Calculated properties

Crystal  Symmetry  System  Method  Remark  Result
diamond cubic Si  Fd-3m  Te on Si's site, neutral  PBEsol (partly with r2SCAN force constants) + T-matrix and Boltzmann transport  the same calculation in r2SCAN missed its lab check; rough, as its electronic state depends on the k-points; sensitive to a small gap between the defect's levels  defect concentration for a 10% reduction in lattice thermal conductivity at 300 K 1.9e+18 cm^-3; defect concentration for a 50% reduction in lattice thermal conductivity at 300 K 4.5e+19 cm^-3
Al(111) (clean surface)  -  ordered monolayer of the alkyne C20H38 (R-C≡CH → RCC* + ½ H2, R = octadecyl), 3.63 × 10¹⁴ molecules/cm², 1 per cell  rev-vdW-DF2  this kind of calculation missed its lab check; such tilts were far too large  θ_tilt of the chains (vs surface normal) 49 °
silicon carbide  P6_3mc  scandium on the silicon sublattice at the Si core of a vacancy-type Frank partial, 4H polytype, b = 1/4[0001], line direction ⟨11-20⟩, fault plane (0001), lowest-energy core found, one defect every 12.3 Å along the line  r2SCAN  -  Sc nearest-neighbour distance at the dislocation core (q = 0) 2.18 Å; Löwdin charge on Sc at the dislocation core in charge state 0 1.14 e; Hirshfeld magnetic moment of Sc at the dislocation core in charge state 0 0.01 Bohr magnetons; lowest-energy site to core center distance (q = 0) 1.7 Å; percentage excess in Voronoi volume, in the pristine core, at its preferred site in charge state 0 13.7 %
bare Ir(111)  -  band of the bend of IrH bonded to 9 Ir (the higher in wavenumber of 2 such; one mode per cell) at the reacting site after the step H2 → H* + H* (H2 dissociates at a bond to H), 1.0 nm² cell  r2SCAN+rVV10  such values missed their lab check in r2SCAN+rVV10; the product may have lower forms  harmonic frequency 461 cm-1; ω_harm (D in place of H) 327 cm-1
surface step MoO2I2* + H* → MoO2I* + HI* on an Mo(321) slab carrying 10.8 preadsorbed H atoms per nm²  -  periodic surface cell of 1.11 square nanometres  r2SCAN+rVV10//rev-vdW-DF2  the same calculation in rev-vdW-DF2 missed its lab check on clean surfaces' barriers; the layer rearranges into a higher form than its reference, and a lower one may exist; the path's real top is probably higher; only an estimate, as no saddle converged; the clean surface's value is doubtful  TS energy shift, covered minus clean surface, gas-referenced 2.38 eV
NO(ads) on the mixed Si–Ti termination of C54-TiSi2(131) (unit cell edges a < b < c)  -  -  detailed balance with unit sticking on RPBE//rev-vdW-DF2  the same calculation in rev-vdW-DF2 missed its lab check on binding energies  lg(k_des/s⁻¹) at T = 200 °C -13.5; lg(k_des/s⁻¹) at T = 300 °C -8.1; lg(k_des/s⁻¹) at T = 400 °C -4.4
polar orthorhombic (Pca21) Hf0.5Zr0.5O2 with Mg on 6.25% of the cation sites and compensating vacancies on 3.12% of the O sites  -  (001) film at +2% biaxial strain, one quasi-random Hf15Zr15Mg2O62 cell, uniform polarization reversal through the tetragonal structure  HSE06 on r2SCAN+rVV10 geometries  the tetragonal structure is distorted  computed bandgap energy (at the transition state) 5.65 eV
amorphous Si3N4 with 4.3 NH2 and 4.3 NH per nm²  -  etch step (*N)3Si(OH) + H2O(g) → (*N)2Si(OH)2 + *NH (H2O breaking the Si-N back bond), at the Si that starts bonded to O at 1.65, N at 1.73, N at 1.78 and N at 1.79 Å, whose 1.79 Å bond breaks, 1.16 nm² cell  RPBE//r2SCAN+rVV10  r2SCAN+rVV10 missed its lab check on barriers; its edge-sharing tetrahedra may be unusually reactive; one patch of a glass that a learned potential made; one site of one small amorphous model; the surface is metastable, as it has a lower form  E(TS) − E(adsorbed reactants) 1.14 eV; saddle-point energy relative to the separated-reactant asymptote 0.82 eV; backward barrier 1.95 eV
thermal ALD of MoSi2 on Mo/Si-terminated tetragonal MoSi2(110) from Mo(PF3)6, then SiH2I2  -  doses: 10 Pa for 2 s then 100 Pa for 10 s, with 5 s purges  a mean-field microkinetic model on optB88-vdW//rev-vdW-DF2 (worse than guessing on published processes)  this model missed its lab check; no growth of MoSi2; that may be false, as this functional puts deposition too far uphill  net areal density of Mo atoms added per cycle at 100 °C 0.00 atoms/nm²; net areal density of Si atoms added per cycle at 100 °C 0.00 atoms/nm²; net areal density of Mo atoms added per cycle at 200 °C 0.00 atoms/nm²; net areal density of Si atoms added per cycle at 200 °C 0.00 atoms/nm²; net areal density of Mo atoms added per cycle at 300 °C 0.00 atoms/nm²; net areal density of Si atoms added per cycle at 300 °C 0.00 atoms/nm²
hexagonal lanthanum oxide  -  zirconium–yttrium defect pair (Zr_La–Y_La), charge 0, spin 1/2, about Cs symmetry, nucleus: La with 7 O at 2.38 to 2.68 Å, 4.0 Å from the atom with the most spin, mean of 2 alike  HSE06  this charge is never the stable one  atomic spin population (Voronoi partitioning) 0.005 electrons; atomic d spin population ρ_d (PAW sphere) 0.003 electrons; f-projected spin magnetization within the atom's PAW sphere 0.001 electrons
Zn4SeS3  P-43m  interstitial Al, an ordered alloy  r2SCAN  -  minimum Al–S interatomic distance in charge state +3 2.24 Å; minimum Al–S interatomic distance in charge state -1 2.20 Å
the gas-phase protolysis TaH3(CH3O)2 + H2 → TaH4(CH3O) + CH3OH  -  -  PW6B95-D3(BJ)//ωB97X-D3(BJ)  the same calculation in ωB97M-V missed its lab check on activation energies; the saddle lies below the separated products  298 K activation enthalpy for the singlet channel measured from the separated-reactant asymptote 147.2 kJ/mol
bare GaSb(110)  -  etch step *Ga + *SbH2 + HF(g) → *Ga-F + SbH3(g) (HF turning SbH2 into SbH3; once the site has reacted with 2 HF), 1.58 nm² cell  r2SCAN+rVV10  the reference surface relaxed to a lower form  bond length of the newly formed Ga–F bond in the product state 1.76 Å
a-InZnO (In:Zn = 1:2)  -  O atom (bonded to 1 In and 3 Zn; 2.51 Å from the defect) at interstitial H (charge -1; as H on metal; nearest metals Zn at 1.6 Å, Zn at 1.7 Å, In at 2.8 Å, Zn at 2.8 Å and Zn at 3.3 Å)  r2SCAN  not checked against measurements; a learned potential made the glass; usually not the lowest form at this charge; without the cell's charged background, about 0.2 eV higher per unit of positive charge; with the core hole its sign may differ  initial-state chemical shift of the O 1s binding energy from its mean in the defect-free film -0.09 eV; O 1s binding energy shift without final-state effects, relative to the same atom in the absence of the defect -0.28 eV
cubic gallium arsenide  -  copper–boron defect pair (Cu_Ga–B_Ga), charge -2, atom: Cu with 4 As at 2.36 to 2.38 Å, part of the defect  PBEsol ΔSCF on r2SCAN geometries  such values missed their lab check, which had only other elements; one k-point can split like atoms by about 0.3 eV  ΔE_B(Cu 2p) relative to Cu_Ga (q = -2) -0.01 eV
amorphous mixed oxide of indium, gallium and zinc in the atomic proportions 4:1:1  -  O atom (bonded to 2 In and 2 Zn at 1.95 to 2.20 Å), pristine, quenched model 6  HSE06 on r2SCAN geometries  such values missed their lab check; a learned potential made the glass; the sign means little, as η is near 1  ¹⁷O quadrupole coupling constant (C_Q) -1.96 MHz